| compound | symmetry | case | theory | remark | substitution energy [eV] |
|---|---|---|---|---|---|
| rock salt hafnium monocarbide | Fm3̄m | Mn_Hf defect, 1 in 16 | DFT (PBE) | - | 3.7 |
| Sn₂Si₃C₄Ge | Cm | N_C defect (site 3 of 4), 1 in 12 | rev-vdW-DF2 | doubtful: it includes the strain energy of another functional's geometry | -0.2 |
| HfSTe | P3m1 | Bi_Te defect, 1 in 9 | SevenNet-0 (machine-learned potential) | doubtful: it includes the strain energy of another functional's geometry | 1.6 |
| C3Si | P3m1 | In substituting for Si, 1 in 9 | LAK | doubtful: it includes the strain energy of another functional's geometry | 6.5 |
| ordered Si₀.₅Ge₂.₅N₄ | Pm | O_N defect (site 4 of 8), 1 in 16 | DFT (PBEsol) | doubtful | -0.4 |
| GaAl3 | Cmmm | Hg substituting for Al (next to 8 Al and 4 Ga), 1 in 24 | SevenNet-0 (machine-learned potential) | - | 0.4 |
| YNbO4 | P2/c | W substituting for Nb, 1 in 4 | DFT-LDA | doubtful: it includes the strain energy of another functional's geometry | 2.6 |
| WMoSTe₃ | P3m1 | Cl_S defect, 1 in 4 | rev-vdW-DF2 | - | 1.2 |
| YGe₃ | C2/c | Lu_Y defect, 1 in 8 | r2SCAN meta-GGA | - | 0.3 |
| BaAu5 | P6/mmm | La substituting for Ba, 1 in 6 | DFT (PBEsol) | - | 0.0 |
| Si₆CGe₅ | Cm | Al_Si defect (site 3 of 6), 1 in 18 | PET-OMat-S (machine-learned potential) | - | 0.2 |
| HfTiO4 | P21212 | Zr substituting for Hf, 1 in 4 | MACE-MPA-0 (machine-learned potential) | - | 0.7 |
| GeSi₂ | P3m1 | P_Si defect (next to 4 Si), 1 in 36 | DFT (PBEsol) | - | 0.2 |
| Ti2NbN3 | I4/mmm | W substituting for Nb, 1 in 5 | r2SCAN meta-GGA | - | 2.4 |
| Mg3Zn2O5 | R-3m | Al substituting for Zn, 1 in 8 | DFT (PBEsol) | - | -1.6 |
| TiTaC₂ | R3̄m | B_C defect, 1 in 14 | AM05 | doubtful: it includes the strain energy of another functional's geometry | 0.5 |